Calculated properties

[r2SCAN+rVV10] hydroxylated α-cristobalite SiO2(101) (single silanols, 4.9 OH/nm²), band of the O-H stretch of weakly hydrogen-bonded OH bonded to Si (2 modes per cell) at the reacting site after the step O-MoCl4* + SiH4 → O-MoHCl3* + SiH3Cl (earlier: MoCl5 binds at O-H and loses Cl as HCl), 1.6 nm² supercell (remark: noisy force constants; the product may have lower forms): Cartesian spring constant between the bonded atoms along the internuclear axis = 47.8 eV/Å²